Calculated properties

Calculations on CH3C(NH)NH2 adsorbed on the Al/Co-terminated CoAl(110) surface with r²SCAN+rVV10//rev-vdW-DF2 (remark: the same calculation in rev-vdW-DF2 missed its lab check; the slab's lower magnetic state isn't used) yield an E_ads (negative if bound) of -2.14 eV and a formation energy relative to CH4(g), NH3(g) and H2(g) of 1.04 eV.
Calculations on SiCl4 on unpassivated TiN(100) (0.86 intact molecules per nm²) with r²SCAN+rVV10 (remark: this method missed its lab check; at best metastable, as a reacted form is lower in r2SCAN+rVV10) yield an adsorption energy E_ads (negative = exothermic) of -2.17 eV.